First-principles data

| compound | symmetry | system | functional | remark | result |
|---|---|---|---|---|---|
| HfTiRuPtSb2 | Cc | - | DFT (PBEsol) | - | bulk elastic modulus 157 GPa |
| Ag2ZnGa2 | P-3m1 | - | DFT (PBEsol) | - | bulk elastic modulus 82 GPa |
| BaSrYAsO6 | F-43m | - | MACE-MPA-0 (machine-learned potential) | - | mean atomic volume 14 A^3/atom |
| SrLa2Se2F4 | I4/mmm | - | SevenNet-0+D3(BJ) (machine-learned potential) | - | formation energy -3.4 eV/atom |
| TaRh2Al | I4/mmm | - | MACE-MPA-0 (machine-learned potential) | - | mean atomic volume 15 A^3/atom |
| Zn2CdO3 | Immm | - | DFT (r2SCAN) | - | DOS within ~0.2 eV of E_F 0.084 states/eV per atom |
| K6Au4BrCl | I4/mmm | - | hybrid DFT (HSE06) | - | bulk elastic modulus 15 GPa |
| RuNO2F6 | Cmmm | at 1.5 gigapascals | r²SCAN+D3(BJ) | - | largest atomic spin magnetic moment 1.818 μB |
| In2GaBAs4 | Pmm2 | - | DFT (PBEsol) | without LO-TO splitting | maximum zone-center phonon frequency (no LO-TO splitting) 542 cm-1 |
| InS | P-6m2 | - | rVV10 | - | lowest ω_opt(Γ) (< 0 if imaginary) 22.44 cm-1; average κ_L at 300 K 8.987 W/m·K; in-plane (⊥ c) lattice thermal conductivity at 300 K 12.61 W/m·K; mean κ_lat of the monoisotopic crystal at T = 300 K 9.052 W/m·K |
| BaIr2Cu | R3m | -1.2% biaxial strain in the (0001) plane | DFT (r2SCAN) | - | a-axis lattice constant 4.307 angstrom; c lattice constant 16.64 angstrom; crystal density 10.90 g/cm3; nearest-neighbor distance averaged over all atoms 2.650 angstrom; smallest first-neighbour distance of iridium 2.492 angstrom; longest Ir bond length in the first coordination shell 2.569 angstrom |
| B3N2As | I-4m2 | - | DFT (r2SCAN) | - | a-axis lattice constant 2.845 angstrom; c lattice constant 12.15 angstrom; crystal density 4.571 g/cm3; nearest-neighbor distance averaged over all atoms 1.706 angstrom; smallest first-neighbour distance of boron 1.657 angstrom; longest B bond length in the first coordination shell 1.659 angstrom |
| In2Te | C2/m | (001) plane strained biaxially by -4.5% | DFT (r2SCAN) | - | lowest ω_opt(Γ) (< 0 if imaginary) 25.24 cm-1 |
| ilmenite-type CaSnO3 | - | (0001) plane strained biaxially by -1% | DFT (r2SCAN) | - | energy difference ΔE with respect to the unstrained lattice 2.613 meV per atom; direction-averaged in-plane stress σ_ip (positive for tension) -3.154 GPa |
| WZ InP | - | -1.6% axial strain in the [11-20] direction | DFT (r2SCAN) | - | lowest ω_opt(Γ) (< 0 if imaginary) 53.09 cm-1 |
| SrPdPt2O6 | Cmmm | +1.5% biaxial strain in the (100) plane | DFT (PBEsol) | - | lowest ω_opt(Γ) (< 0 if imaginary) 106.5 cm-1 |